| formula | symmetry | theory | net magnetization [Bohr magnetons per atom] |
|---|---|---|---|
| Cu2CoScO5 | C2/m | r²SCAN+U | 0.00 |
| NaSrTiRuO6 | I-4, #82 | r2SCAN | 0.00 |
| SrInRuO5 | Pna21 | r2SCAN | 0.00 |
| Fe2Si | P-3m1 | r2SCAN | 0.00 |